Computed values

## Eu3WO9B [P6_3]
DFT-r2SCAN results
distance between the nearest boron and oxygen atoms: 1.38 Å
distance between the nearest tungsten and oxygen atoms: 1.90 Å
distance between the nearest europium and oxygen atoms: 2.31 Å

## α-palladium chloride
r2SCAN+rVV10 results
distance between the nearest palladium and chlorine atoms: 2.32 Å

## RuBr2Cl2 [Cmmm]
r2SCAN+rVV10 results
distance between the nearest ruthenium and chlorine atoms: 2.26 Å
distance between the nearest ruthenium and bromine atoms: 2.52 Å

## Ni6Ga3Al [P21/m]
DFT-r2SCAN results
distance between the nearest nickel and aluminum atoms: 2.38 Å
distance between the nearest nickel and gallium atoms: 2.41 Å
shortest Ni–Ni bond length: 2.48 Å

## PdCuCl6 [C2/m]
r2SCAN+U+rVV10 results
distance between the nearest copper and chlorine atoms: 2.29 Å
distance between the nearest palladium and chlorine atoms: 2.33 Å

## Ni2BaSi2 [Cmcm]
DFT-r2SCAN results
distance between the nearest nickel and silicon atoms: 2.24 Å
distance between the nearest barium and nickel atoms: 3.34 Å

## GaAu2Mg3 [Immm]
DFT-r2SCAN results
distance between the nearest magnesium and gold atoms: 2.72 Å
distance between the nearest gold and gallium atoms: 2.74 Å

## RbAg2U2S6 [P-1]
r2SCAN+rVV10 results
distance between the nearest silver and sulfur atoms: 2.47 Å
distance between the nearest uranium and sulfur atoms: 2.65 Å
distance between the nearest rubidium and sulfur atoms: 3.13 Å